Relaxed structures from a DFT study of the reaction Si-O + CH3OH → Si-OCH3 + H-O of one molecule with one Si-O bond in amorphous La2Si2O7

They can include metastable forms, forms that only their symmetry keeps from distorting, and reference structures, such as a clean host or a free molecule. Many lattices were held, and may come from another functional. Learned potentials proposed many of the starting structures, and made any amorphous part.

A cell of the film with the gas or its products, at a minimum along the reaction's path (1 C, 4 H, 20 La, 71 O and 20 Si atoms), relaxed in r2SCAN+rVV10:
116
Lattice="11.8146 0.2902 0.0813 0.3112 12.132 0.1225 0.0809 0.1179 11.0929" pbc="T T T"
O 7.017 2.546 0.283
O 3.875 8.642 0.288
O 6.507 8.315 0.352
La 8.445 6.917 0.563
Si 5.105 7.531 0.594
O 10.837 11.265 0.726
O 11.128 1.925 0.785
O 9.966 8.814 0.823
La 3.367 3.156 1.02
Si 3.478 10.077 1.043
O 0.986 3.636 1.089
O 4.838 10.881 1.315
La 0.532 5.893 1.456
O 7.801 11.771 1.465
O 7.263 4.966 1.593
Si 6.916 3.375 1.729
La 0.81 11.947 1.898
O 5.432 2.881 2.176
O 3.103 5.236 2.228
O 4.964 7.255 2.203
O 2.714 9.779 2.475
La 5.622 0.4 2.64
O 2.914 1.172 2.579
O 1.245 7.561 2.687
La 9.517 10.469 2.686
O 8.013 2.852 2.828
O 8.259 7.75 2.816
H 0.926 2.152 2.978
H 11.096 3.14 2.993
Si 4.123 6.134 3.075
O 9.968 0.386 3.176
O 10.618 5.901 3.207
O 11.926 10.218 3.169
Si 1.423 9.008 3.283
O 6.725 9.941 3.433
C 0.18 2.724 3.527
H 0.63 3.692 3.737
O 5.294 5.242 3.858
La 7.862 5.543 3.882
Si 7.478 8.62 3.942
Si 2.716 0.48 4.046
O 3.522 7.043 4.25
O 1.521 11.999 4.276
La 4.57 9.209 4.426
O 4.27 11.59 4.365
O 6.71 0.643 4.644
La 9.134 1.764 4.65
H 0.353 1.178 4.711
Si 10.87 5.877 4.807
O 6.569 7.635 4.795
O 1.96 9.053 4.826
O 8.777 9.267 4.838
O 11.691 2.355 4.852
O 4.559 3.216 5.244
O 2.682 1.524 5.312
O 0.535 5.199 5.301
Si 5.245 4.674 5.404
O 9.66 4.924 5.393
O 10.705 7.444 5.396
O 6.815 4.483 5.777
Si 9.626 8.486 5.988
Si 6.359 0.578 6.215
Si 3.798 2.225 6.245
La 2.282 6.844 6.192
La 0.843 10.516 6.324
O 4.383 5.505 6.471
O 10.746 12.341 6.63
O 4.915 1.133 6.756
O 7.696 1.256 6.846
O 4.589 9.29 6.754
O 8.612 7.588 6.877
O 10.337 9.561 6.94
O 6.626 11.131 6.898
O 10.214 2.712 7.13
La 0.569 3.53 7.086
O 3.031 2.792 7.534
O 1.13 8.405 7.453
La 8.323 4.041 7.643
Si 10.817 1.307 7.69
Si 5.623 10.034 7.709
O 0.589 1.23 7.784
O 2.246 10.981 8.026
La 8.971 11.338 7.974
O 1.207 5.551 8.092
Si 7.763 7.655 8.282
O 6.835 9.03 8.295
O 10.347 5.267 8.354
O 7.066 6.224 8.432
O 3.251 6.938 8.652
La 11.165 7.585 8.683
La 4.973 5.213 8.826
O 6.373 3.265 8.885
La 2.838 0.654 8.979
O 10.041 0.756 8.99
O 4.991 10.748 9.022
La 2.355 9.157 9.335
Si 2.142 5.956 9.381
O 8.868 7.88 9.439
O 7.071 0.741 9.664
O 11.807 3.713 9.845
O 11.601 9.677 9.805
Si 10.403 4.607 9.853
Si 6.252 2.108 10.014
O 9.159 3.612 9.977
O 2.877 4.709 10.075
O 9.088 10.661 10.17
O 1.216 6.928 10.308
O 4.71 1.837 10.437
O 1.811 1.705 10.812
O 5.126 6.319 10.842
La 6.728 10.71 10.832
O 10.517 5.815 10.939
Si 10.48 10.112 10.868
La 9.122 1.244 11.135
Si 0.542 2.66 11.115
O 2.49 10.927 11.174

A cell of the film after the reaction (1 C, 4 H, 20 La, 71 O and 20 Si atoms), relaxed in r2SCAN+rVV10:
116
Lattice="11.8146 0.2902 0.0813 0.3112 12.132 0.1225 0.0809 0.1179 11.0929" pbc="T T T"
Si 0.352 2.54 0.16
O 6.897 2.554 0.261
O 3.925 8.641 0.379
La 8.34 6.854 0.494
O 6.579 8.527 0.636
Si 5.225 7.637 0.717
O 10.051 8.687 0.729
O 10.823 11.197 0.661
O 11.011 1.977 0.977
La 3.294 3.086 1.144
O 0.884 3.736 1.097
Si 3.45 10.083 1.083
O 4.777 10.938 1.343
La 0.246 5.979 1.412
O 7.818 11.745 1.487
O 7.108 4.887 1.692
Si 6.835 3.293 1.757
H 9.718 4.758 2.017
La 0.722 11.944 2.042
O 5.387 2.747 2.262
O 3.208 5.106 2.304
O 9.704 5.701 2.263
O 4.975 7.196 2.276
O 2.675 9.772 2.499
O 1.296 7.514 2.561
La 9.515 10.33 2.584
La 5.617 0.328 2.707
O 2.685 1.191 2.681
O 8.013 2.637 2.688
O 8.218 7.922 2.801
O 11.871 10.099 3.145
O 9.984 0.284 3.2
H 1.09 3.163 3.195
Si 4.163 6.044 3.153
Si 1.391 8.923 3.257
O 6.605 10.022 3.514
O 11.913 5.167 3.806
La 7.821 5.669 3.903
O 5.337 5.179 3.967
Si 7.415 8.718 3.962
Si 2.612 0.433 4.123
C 0.82 3.708 4.097
O 3.517 6.926 4.327
O 1.492 11.822 4.335
La 4.48 9.18 4.382
O 4.222 11.591 4.379
La 9.005 1.64 4.567
H 1.752 3.955 4.63
O 6.713 0.584 4.714
H 0.187 3.03 4.701
O 10.425 7.33 4.713
O 6.539 7.681 4.795
O 1.913 8.909 4.804
O 8.711 9.354 4.878
Si 10.958 5.791 5.043
O 9.69 4.81 5.215
O 4.467 3.145 5.32
O 2.599 1.429 5.435
Si 5.313 4.52 5.478
O 6.889 4.218 5.731
Si 9.676 8.361 5.752
O 0.219 5.655 6.152
Si 6.358 0.437 6.286
Si 3.769 2.108 6.331
La 0.924 10.422 6.328
La 2.511 6.806 6.401
O 4.571 5.398 6.607
O 8.762 7.386 6.684
O 4.508 9.148 6.707
O 10.546 9.274 6.731
O 10.807 12.127 6.678
O 4.919 1.031 6.795
O 10.315 2.553 6.814
O 7.722 1.065 6.912
O 6.606 10.977 6.923
La 0.646 3.492 7.367
O 1.284 8.317 7.533
Si 10.796 1.211 7.63
O 3.027 2.671 7.641
La 8.323 3.741 7.606
Si 5.622 9.8 7.659
O 0.53 1.173 7.926
La 9.069 11.098 7.925
O 6.834 8.724 8.048
Si 7.883 7.454 8.088
O 2.285 10.955 8.078
O 10.374 5.024 8.251
O 7.275 5.98 8.268
O 1.416 5.411 8.362
La 11.262 7.416 8.597
O 6.296 3.167 8.846
O 3.4 6.923 8.822
O 9.872 0.812 8.896
La 5.151 5.246 8.966
O 5.022 10.423 9.027
La 2.724 0.608 9.117
O 8.926 7.795 9.268
La 2.407 9.135 9.396
Si 2.31 5.951 9.608
O 11.513 9.662 9.624
O 7.021 0.717 9.701
Si 10.342 4.545 9.807
O 11.71 3.6 9.916
Si 6.158 2.057 10.022
O 9.07 3.604 10.013
O 9.034 10.576 10.155
O 3.123 4.77 10.331
O 1.314 6.943 10.425
O 4.628 1.742 10.455
O 10.508 5.874 10.705
O 5.587 6.533 10.835
Si 10.472 10.037 10.791
La 6.665 10.771 10.82
O 1.686 1.678 10.96
La 9.059 1.22 11.149
O 2.475 10.897 11.179

A cell of the film with the gas or its products, at a minimum along the reaction's path (1 C, 4 H, 20 La, 71 O and 20 Si atoms), relaxed in r2SCAN+rVV10:
116
Lattice="11.8269 -0.1896 -0.4347 -0.1991 11.0832 0.3887 -0.4164 0.3654 11.9932" pbc="T T T"
La 5.637 4.314 0.184
O 3.183 4.374 0.242
O 5.179 0.01 0.257
O 10.291 5.815 0.447
O 0.484 4.022 0.909
O 4.807 6.644 0.947
La 7.266 9.963 1.198
O 1.968 10.98 1.222
H 1.778 9.977 1.337
Si 2.116 4.03 1.378
O 9.431 8.719 1.465
La 0.045 1.341 1.688
O 2.197 2.46 1.847
O 6.25 2.603 1.833
O 8.262 0.761 1.87
O 6.952 7.763 2.16
O 1.093 8.872 2.233
La 4.118 0.892 2.283
Si 5.661 6.827 2.334
La 8.803 6.104 2.353
Si 7.607 2.053 2.581
O 6.182 5.323 2.634
O 8.771 3.302 2.672
O 2.139 4.907 2.751
Si 10.034 8.963 2.944
O 11.198 10.146 2.917
O 5.572 10.047 3.101
O 11.265 2.249 3.172
O 10.768 4.895 3.329
O 4.581 7.483 3.347
O 10.633 7.506 3.342
O 1.631 0.417 3.407
Si 10.189 3.395 3.575
Si 1.163 9.882 3.56
La 1.013 6.738 3.692
O 3.056 9.661 3.69
Si 4.552 9.021 3.856
O 4.144 2.264 4.031
O 8.962 9.528 4.002
O 7.181 1.72 4.127
La 2.004 2.935 4.466
La 5.742 3.864 4.63
O 8.511 6.268 4.783
O 0.864 9.035 4.934
O 9.817 3.34 5.148
La 7.062 10.394 5.137
O 4.948 9.132 5.423
O 3.601 4.472 5.537
O 2.761 7.029 5.645
La 10.871 10.369 5.596
O 1.051 5.125 5.716
O 6.127 6.028 5.991
La 10.513 5.435 6.058
Si 7.616 6.695 6.077
Si 2.569 5.53 6.214
La 2.767 9.332 6.308
O 7.43 8.285 6.435
O 11.443 1.296 6.52
O 8.846 10.958 6.457
O 7.09 3.35 6.601
O 2.115 2.343 6.737
La 9.142 1.984 6.948
O 8.488 6.058 7.348
O 10.425 8.825 7.298
Si 1.142 1.226 7.41
O 1.143 10.733 7.367
O 3.833 11.023 7.657
O 2.896 5.461 7.832
La 4.994 6.88 7.882
O 6.525 11.138 7.91
Si 5.291 0.562 7.998
O 5.237 2.238 8.01
O 10.428 3.844 7.957
Si 6.446 3.37 8.054
O -0.121 6.772 8.35
O 3.066 8.27 8.402
La 8.305 9.498 8.39
Si 11.05 7.942 8.495
O 5.883 4.718 8.715
La 3.03 3.245 8.814
O 9.56 0.416 8.919
O 1.668 1.306 8.953
O 7.699 2.832 9.053
Si 11.344 3.701 9.272
O 6.802 7.689 9.275
O 4.847 0.303 9.604
O 1.059 4.321 9.627
La 8.315 5.633 9.648
O 9.797 7.678 9.553
La 2.408 10.134 9.596
O 11.331 2.188 9.882
La 1.788 6.643 9.895
O 0.332 8.889 9.869
Si 10.237 1.021 10.224
O 10.539 4.702 10.357
O 4.266 6.528 10.426
Si 7.764 2.531 10.707
O 4.474 2.681 10.805
Si 6.882 8.061 10.875
Si 5.134 1.219 10.955
O 6.774 1.281 10.987
O 7.973 9.239 11.038
H 2.838 0.601 11.144
O 9.204 1.947 11.138
O 7.402 3.935 11.348
O 2.797 8.539 11.343
H 0.854 11.339 11.278
O 5.464 8.763 11.36
C 1.816 0.731 11.501
H 1.608 1.806 11.482
Si 4.169 7.752 11.505
O 7.132 6.643 11.614
Si 11.116 5.439 11.734
La 10.593 8.619 11.68
O 10.669 11.062 11.673
O 0.319 6.812 11.826

A cell of the film with the gas or its products, at a minimum along the reaction's path (1 C, 4 H, 20 La, 71 O and 20 Si atoms), relaxed in r2SCAN+rVV10:
116
Lattice="11.8269 -0.1896 -0.4347 -0.1991 11.0832 0.3887 -0.4164 0.3654 11.9932" pbc="T T T"
La 5.609 4.268 0.098
O 5.337 -0.065 0.293
O 10.172 5.474 0.351
H 1.821 10.05 0.769
H 1.836 1.118 0.888
O 0.572 3.868 0.863
O 4.744 6.527 0.943
Si 2.181 4.28 1.271
La 7.315 9.912 1.347
La 11.074 1.001 1.41
O 8.601 0.919 1.747
O 6.403 2.567 1.824
O 9.904 7.977 1.875
O 2.876 2.98 1.96
O 6.907 7.659 2.007
O 0.989 9.079 2.065
La 4.31 1.119 2.183
La 8.639 5.931 2.166
Si 5.601 6.78 2.309
O 1.968 5.332 2.506
Si 7.794 2.085 2.553
O 8.9 3.375 2.651
O 6.083 5.275 2.664
O 1.542 0.549 2.827
O 5.705 10.143 3.099
O 10.69 10.233 3.121
O 11.409 2.496 3.162
O 10.714 5.136 3.343
O 4.59 7.592 3.278
Si 9.866 8.81 3.278
O 3.196 9.872 3.285
Si 1.505 10.021 3.288
Si 10.29 3.578 3.601
O 8.371 9.327 3.623
Si 4.596 9.143 3.725
La 0.883 6.879 3.766
O 7.405 1.683 4.077
O 4.287 2.08 4.185
La 2.069 2.968 4.338
O 10.603 7.908 4.426
La 5.781 3.83 4.67
O 8.3 6.182 4.735
O 1.141 9.345 4.714
O 9.881 3.457 5.147
La 6.995 10.425 5.235
O 3.566 4.528 5.317
O 4.835 9.251 5.311
O 2.616 7.054 5.569
O 1.026 5.093 5.651
La 10.995 10.168 5.67
La 10.43 5.629 6.033
Si 2.546 5.526 6.117
O 6.001 5.953 6.069
Si 7.484 6.647 6.061
O 7.273 8.24 6.437
La 2.816 9.274 6.41
O 8.922 10.855 6.403
O 11.507 1.237 6.505
O 2.175 2.268 6.648
O 7.137 3.282 6.604
La 9.27 1.951 6.877
O 8.402 6.096 7.35
Si 1.212 1.182 7.386
O 10.431 8.739 7.409
O 1.175 10.66 7.418
O 2.962 5.405 7.712
O 3.823 10.988 7.707
O 10.379 3.923 7.841
O 6.517 11.016 7.873
Si 5.315 0.476 8.019
O 5.313 2.154 8.047
La 5.036 6.832 8.041
Si 6.515 3.296 8.069
O -0.126 6.707 8.437
La 8.312 9.387 8.373
O 3.103 8.204 8.469
Si 11.062 7.867 8.612
La 3.076 3.199 8.739
O 5.918 4.621 8.755
O 9.419 0.274 8.941
O 1.745 1.286 8.931
O 7.791 2.785 9.041
Si 11.334 3.633 9.101
O 6.904 7.662 9.436
O 11.216 2.056 9.507
O 1.063 4.196 9.464
O 9.794 7.619 9.645
La 8.389 5.579 9.685
La 2.376 10.116 9.756
La 1.793 6.519 9.965
O 0.345 8.818 9.964
O 4.712 11.283 10.018
Si 10.223 0.934 10.143
O 10.591 4.533 10.292
O 4.362 6.461 10.417
Si 7.819 2.479 10.689
O 4.535 2.581 10.844
Si 5.225 1.119 10.96
O 6.868 1.2 10.954
H 0.989 1.679 11.147
O 9.29 1.943 11.108
Si 6.915 7.959 11.055
O 7.405 3.86 11.345
O 2.786 8.389 11.348
O 5.473 8.687 11.424
O 8.05 9.043 11.438
Si 4.182 7.67 11.512
O 10.642 11.028 11.65
H 2.655 1.846 11.67
Si 11.099 5.241 11.71
O 7.052 6.475 11.709
O 0.218 6.7 11.831
La 10.703 8.553 11.787
C 1.723 1.3 11.852
O 2.619 4.992 11.934
O 1.766 10.984 12.036

A cell of the film with the gas or its products, at a minimum along the reaction's path (1 C, 4 H, 20 La, 71 O and 20 Si atoms), relaxed in r2SCAN+rVV10:
116
Lattice="11.8269 -0.1896 -0.4347 -0.1991 11.0832 0.3887 -0.4164 0.3654 11.9932" pbc="T T T"
O 5.238 -0.058 0.124
H 2.378 0.649 0.088
La 5.742 4.371 0.11
O 10.38 5.805 0.443
O 3.43 3.757 0.686
O 0.555 3.99 0.82
C 1.977 10.705 0.835
O 4.74 6.594 0.934
H 1.756 7.731 1.042
H 2.896 10.154 1.034
La 11.318 1.213 1.221
La 7.414 10.054 1.214
Si 2.061 3.776 1.548
O 9.595 8.728 1.477
O 8.65 1.028 1.693
O 6.425 2.638 1.675
O 1.033 7.966 1.657
La 4.282 1.374 1.938
O 6.926 7.859 1.99
O 1.125 10.752 1.953
O 1.86 2.229 2.062
La 8.827 6.247 2.321
Si 5.615 6.969 2.282
Si 7.796 2.181 2.466
O 8.833 3.515 2.614
O 6.145 5.493 2.699
O 2.078 4.752 2.836
Si 10.074 9.051 3.002
O 5.704 10.343 2.991
O 4.541 7.848 3.143
O 11.236 10.238 3.054
O 11.218 2.339 3.224
O 3.123 10.167 3.308
O 10.784 5.034 3.361
Si 10.201 3.538 3.596
O 10.609 7.64 3.583
Si 4.542 9.406 3.642
Si 1.363 10.309 3.579
La 1.011 6.707 3.676
O 8.833 9.703 3.804
O 4.22 2.371 3.88
O 7.328 1.81 3.975
O 1.574 0.422 4.304
O 1.227 8.935 4.449
La 2.003 2.833 4.588
La 5.758 3.977 4.609
O 8.406 6.364 4.692
La 7.031 10.574 5.123
O 9.787 3.487 5.151
O 4.812 9.458 5.233
O 3.627 4.46 5.562
La 10.941 10.537 5.594
O 1.073 5.149 5.767
O 2.88 7.05 5.782
La 10.47 5.626 5.966
O 6.069 6.117 5.952
Si 7.545 6.816 5.997
Si 2.598 5.525 6.234
O 7.328 8.407 6.324
La 2.727 9.431 6.272
O 8.899 11.105 6.369
O 11.511 1.361 6.623
O 7.105 3.413 6.57
La 9.201 2.088 6.942
O 2.17 2.339 6.927
O 6.702 0.149 7.315
O 8.446 6.229 7.263
O 10.364 8.976 7.255
Si 1.184 1.216 7.579
O 1.13 10.71 7.556
O 3.794 11.093 7.63
Si 5.292 0.634 7.885
O 10.367 4.09 7.886
O 2.926 5.436 7.86
La 4.946 6.894 7.85
O 5.226 2.309 7.962
Si 6.455 3.414 8.021
O -0.159 6.953 8.194
La 8.237 9.549 8.312
Si 11.015 8.087 8.429
O 3.114 8.381 8.41
O 5.938 4.769 8.707
O 9.418 0.41 8.861
La 3.028 3.274 8.931
O 7.709 2.846 9.008
O 1.717 1.269 9.14
Si 11.282 3.768 9.172
O 6.768 7.739 9.228
O 4.997 0.307 9.503
O 11.236 2.181 9.512
O 9.767 7.759 9.475
O 1.003 4.38 9.605
La 8.33 5.707 9.552
La 1.712 6.725 9.659
La 2.491 10.18 9.715
O 0.314 8.976 9.822
Si 10.241 1.024 10.071
O 10.444 4.593 10.366
O 4.124 6.377 10.448
Si 7.832 2.576 10.659
O 4.571 2.653 10.783
Si 6.781 8.094 10.838
Si 5.24 1.189 10.869
O 6.876 1.309 10.987
O 9.296 2.005 11.055
O 7.821 9.299 11.08
O 5.294 8.689 11.233
O 7.484 3.984 11.294
O 2.66 8.412 11.364
O 0.294 6.694 11.511
O 7.08 6.661 11.547
Si 4.053 7.65 11.475
O 10.681 11.101 11.525
La 10.685 8.605 11.616
Si 11.139 5.39 11.654
H 1.021 10.587 12.006

A cell of the film after the reaction (1 C, 4 H, 20 La, 71 O and 20 Si atoms), relaxed in r2SCAN+rVV10:
116
Lattice="11.8269 -0.1896 -0.4347 -0.1991 11.0832 0.3887 -0.4164 0.3654 11.9932" pbc="T T T"
O 5.122 -0.032 0.149
La 5.679 4.418 0.11
H 2.249 0.683 0.202
O 10.277 5.819 0.462
O 3.362 3.816 0.733
O 0.488 4.032 0.838
C 1.833 10.726 0.89
O 4.622 6.614 0.952
H 2.743 10.15 1.045
H 1.665 7.66 1.059
La 11.196 1.231 1.314
La 7.38 10.095 1.295
Si 1.979 3.828 1.583
O 9.567 8.61 1.555
O 8.608 1.123 1.739
O 6.381 2.721 1.698
O 0.978 7.939 1.695
La 4.239 1.499 1.929
O 6.812 7.885 1.923
O 0.996 10.731 2.039
O 1.806 2.274 2.097
Si 5.513 7.012 2.279
La 8.705 6.309 2.352
Si 7.745 2.27 2.504
O 8.775 3.608 2.65
O 6.052 5.552 2.73
O 1.97 4.817 2.866
O 5.671 10.426 3.012
O 4.47 7.927 3.144
Si 9.878 9.1 3.09
O 10.858 10.412 3.136
O 11.2 2.497 3.238
O 3.132 10.284 3.276
O 10.678 5.173 3.409
Si 10.146 3.65 3.626
Si 4.523 9.478 3.645
O 8.444 9.626 3.641
Si 1.483 10.403 3.609
La 0.912 6.782 3.744
O 4.168 2.441 3.901
O 10.497 7.82 3.866
O 7.266 1.904 4.011
O 1.514 0.503 4.302
O 1.179 9.055 4.432
La 1.936 2.91 4.61
La 5.696 4.044 4.652
O 8.263 6.379 4.722
O 9.734 3.563 5.18
O 4.734 9.522 5.239
La 6.948 10.663 5.155
O 3.552 4.528 5.582
La 10.947 10.538 5.624
O 0.984 5.169 5.802
O 2.731 7.098 5.783
O 9.077 0.058 5.93
La 10.361 5.712 6
O 5.959 6.183 6.02
Si 7.438 6.877 6.032
Si 2.504 5.568 6.262
O 7.245 8.473 6.345
La 2.692 9.435 6.341
O 11.476 1.388 6.649
O 7.052 3.471 6.611
La 9.156 2.117 6.944
O 2.137 2.374 6.959
O 6.669 0.221 7.342
O 8.353 6.304 7.3
O 10.295 9.029 7.308
Si 1.148 1.253 7.609
O 1.107 10.746 7.582
O 3.768 11.098 7.665
Si 5.25 0.676 7.917
O 10.282 4.122 7.914
O 2.845 5.485 7.883
La 4.88 6.907 7.944
O 5.157 2.349 7.982
Si 6.396 3.444 8.059
O -0.244 7.004 8.23
La 8.17 9.583 8.33
Si 10.946 8.141 8.479
O 3.047 8.405 8.454
O 5.872 4.791 8.764
O 9.348 0.441 8.881
O 7.636 2.856 9.04
La 2.963 3.32 8.968
O 1.674 1.3 9.173
Si 11.202 3.788 9.195
O 6.709 7.787 9.267
O 4.96 0.348 9.532
O 11.163 2.2 9.535
O 9.697 7.811 9.521
O 0.923 4.404 9.622
La 8.272 5.753 9.595
La 1.613 6.754 9.686
La 2.447 10.214 9.771
O 0.257 9.023 9.858
Si 10.159 1.051 10.105
O 10.369 4.615 10.39
O 4.026 6.39 10.468
Si 7.759 2.609 10.694
O 4.496 2.683 10.826
Si 5.168 1.216 10.911
Si 6.692 8.135 10.882
O 6.798 1.354 11.062
O 9.222 2.039 11.083
O 5.182 8.707 11.224
O 7.733 9.33 11.151
O 7.42 4.027 11.311
O 2.558 8.425 11.385
O 0.192 6.732 11.53
Si 3.952 7.668 11.492
O 6.975 6.685 11.568
O 10.569 11.12 11.57
Si 11.051 5.417 11.683
La 10.614 8.626 11.678
H 0.842 10.68 12.049

A cell of the film with the gas or its products, at a minimum along the reaction's path (1 C, 4 H, 20 La, 71 O and 20 Si atoms), relaxed in r2SCAN+rVV10:
116
Lattice="11.6534 -0.298 -0.0912 -0.302 11.5676 0.1782 -0.0929 0.1776 11.7196" pbc="T T T"
O 0.866 2.175 0.112
La 6.447 5.529 0.068
Si 2.969 10.779 0.147
O 1.085 7.359 0.167
O 4.884 3.445 0.319
La 8.191 2.013 0.598
Si 0.047 3.465 0.568
La 9.176 8.605 0.717
O 9.898 11.023 1.079
O 10.611 5.993 1.16
H 3.227 1.482 1.261
O 5.412 8.036 1.271
La 3.086 7.39 1.543
O 2.637 3.41 1.629
O 3.576 10.886 1.638
O 6.093 1.438 1.689
Si 5.562 2.954 1.687
O 6.901 3.899 1.763
H 1.667 1.603 2.039
C 2.661 2.045 2.006
H 1.923 3.848 2.126
O 7.412 6.598 2.138
O 0.08 3.805 2.203
O 7.588 9.196 2.319
Si 10.007 -0.081 2.451
O 4.008 5.609 2.525
Si 6.513 7.956 2.469
O 8.483 0.399 2.679
O 11.025 1.191 2.738
Si 10.907 6.413 2.723
O 9.143 3.043 2.846
O 10.257 7.906 2.826
H 3.267 1.925 2.911
Si 10.674 2.747 3.144
O 4.899 3.143 3.171
O 0.842 6.858 3.207
Si 3.122 10.578 3.169
O 2.779 8.99 3.268
O 1.66 11.273 3.45
Si 4.227 4.57 3.727
La 7.851 4.824 3.703
O 10.21 10.396 3.704
O 10.277 5.378 3.777
La 6.494 0.741 4.003
O 6.127 8.003 4.053
La 0.5 9.344 4.114
O 4.167 11.166 4.218
O 2.832 4.064 4.45
La 8.516 8.985 4.575
La 1.609 1.554 4.697
O 11.27 2.859 4.657
O 5.364 5.111 4.748
La 0.873 5.229 5.106
O 7.107 2.52 5.506
O 8.174 6.718 5.474
O 10.534 8.433 5.72
O 8.042 11.139 5.702
O 3.349 1.594 6.028
O 0.871 10.851 6.083
O 8.697 4.337 6.169
La 5.693 6.996 6.242
O 1.202 7.596 6.345
O 5.634 11.182 6.412
O 3.308 6.075 6.453
Si 9.017 5.888 6.571
O 10.679 5.994 6.559
La 9.522 1.414 6.71
O 3.635 8.665 6.685
Si 7.326 3.514 6.781
Si 11.3 7.516 6.77
O 0.448 1.442 6.926
Si 7.041 10.655 6.921
La 3.951 3.643 7.003
O 1.466 3.838 6.975
La 3.448 11.039 7.005
Si 2.703 7.429 7.064
O 6.189 4.558 7.184
O 7.241 9.063 7.157
Si 0.176 11.34 7.482
O 10.278 10.897 7.82
Si 0.657 2.807 7.908
O 7.858 -0.02 8.034
O 8.024 2.725 7.994
O 10.777 2.931 8.097
O 8.588 6.264 8.067
O 11.241 8.071 8.236
O 2.505 7.277 8.719
O 1.225 10.975 8.655
O 4.436 2.009 8.811
O 5.121 7.105 8.75
La 8.968 8.483 9.014
O 4.656 10.861 9.131
O 1.37 2.29 9.228
O 3.543 4.838 9.17
Si 3.809 6.406 9.426
La 9.315 4.296 9.514
Si 7.829 0.148 9.677
Si 4.957 0.757 9.657
La 1.018 9.04 10.097
O 9.066 1.036 10.173
O 6.492 0.932 10.252
O 10.589 6.289 10.279
O 7.529 10.193 10.407
La 5.483 8.881 10.488
La 11.34 0.291 10.584
O 10.471 9.434 10.6
La 2.897 3.177 10.756
O 3.885 0.681 10.928
O 7.618 4.087 10.886
O 7.61 7.604 10.87
O 3.986 6.722 11.01
O 3.29 9.503 11.262
O 10.118 3.236 11.637
O 0.686 4.967 11.624
Si -0.144 6.41 11.655
O 1.28 11.008 11.712

A cell of the film after the reaction (1 C, 4 H, 20 La, 71 O and 20 Si atoms), relaxed in r2SCAN+rVV10:
116
Lattice="11.6534 -0.298 -0.0912 -0.302 11.5676 0.1782 -0.0929 0.1776 11.7196" pbc="T T T"
La 6.432 5.507 0.152
Si 2.885 10.879 0.182
O 4.767 3.483 0.447
La 9.114 8.523 0.697
La 8.291 2.038 0.755
H 2.824 1.973 1.004
O 9.728 10.884 1.039
O 1.368 3.499 1.188
O 10.83 5.635 1.304
O 5.382 7.972 1.424
La 3.034 7.361 1.557
O 3.479 11.301 1.62
O 6.151 1.438 1.705
C 2.062 2.34 1.69
Si 5.507 2.904 1.753
H 1.375 1.519 1.886
O 6.788 3.916 1.93
O 7.493 6.625 2.135
Si 9.967 -0.137 2.388
O 10.926 1.215 2.365
O 7.591 9.203 2.376
H 0.602 3.788 2.528
Si 6.553 7.944 2.544
H 2.611 2.661 2.573
O 3.713 5.492 2.638
O 10.346 7.933 2.65
O 8.484 0.388 2.74
Si 10.983 6.439 2.73
O 9.19 3.137 2.85
O 2.732 9.185 3.029
Si 3.145 10.764 3.117
O 4.681 2.999 3.156
O 0.92 7.002 3.163
Si 10.497 2.419 3.405
O 0.251 3.641 3.455
O 1.747 11.468 3.599
La 7.925 4.903 3.741
O 10.255 10.41 3.653
Si 4.209 4.479 3.777
O 10.33 5.573 3.901
La 6.556 0.745 4.081
O 6.242 7.925 4.14
La 0.545 9.478 4.093
O 4.296 11.091 4.167
La 8.589 8.979 4.625
O 2.937 3.98 4.688
O 5.44 5.048 4.66
La 1.555 1.725 4.844
O 10.521 1.787 4.871
La 1.109 5.463 5.015
O 7.065 2.51 5.614
O 8.273 6.721 5.576
O 10.638 8.459 5.722
O 8.168 11.09 5.798
O 3.43 1.56 6.027
O 8.823 4.296 6.132
O 0.844 10.914 6.137
O 0.662 3.716 6.298
La 5.811 6.983 6.307
O 1.304 7.694 6.411
O 5.722 11.053 6.37
O 3.296 6.005 6.482
Si 9.164 5.831 6.59
O 10.81 6.014 6.576
O 3.774 8.566 6.61
Si 7.439 3.545 6.802
Si 11.381 7.548 6.798
La 3.498 10.952 6.841
La 9.636 1.33 6.937
La 4.121 3.609 6.931
Si 7.12 10.578 6.952
O 6.327 4.648 7.145
Si 2.798 7.405 7.095
O 7.372 8.991 7.171
O 0.749 1.447 7.268
Si 0.359 11.358 7.631
Si 0.73 3.042 7.759
O 8.111 2.826 8.074
O 8.737 6.113 8.115
O 10.496 10.94 8.117
O 11.273 8.015 8.298
O 7.517 11.485 8.273
O 2.121 3.461 8.4
O 10.983 2.846 8.46
O 1.507 10.843 8.643
O 4.633 1.91 8.73
O 2.649 7.242 8.745
O 5.261 7.367 8.774
O 4.615 10.71 9.029
La 8.979 8.312 9.11
O 4.171 4.94 9.195
Si 4.045 6.514 9.435
Si 4.951 0.581 9.566
La 9.386 4.246 9.613
Si 7.811 0.059 9.735
O 8.957 1.069 10.184
La 1.063 9.05 10.154
O 6.406 0.66 10.333
La 3.281 3.124 10.397
O 7.667 10.112 10.454
La 11.126 0.164 10.61
O 10.169 6.567 10.593
La 5.49 8.96 10.647
O 10.517 9.383 10.641
O 3.797 0.636 10.755
O 1.054 2.345 10.751
O 0.267 4.974 10.95
O 7.442 7.562 10.933
O 4.093 6.84 11.03
O 7.774 4.076 11.108
Si 11.37 6.087 11.537
O 3.255 9.554 11.473
Si 0.268 3.465 11.586
O 10.399 2.761 11.657
O 1.195 11.046 11.738
O 0.985 7.363 11.802
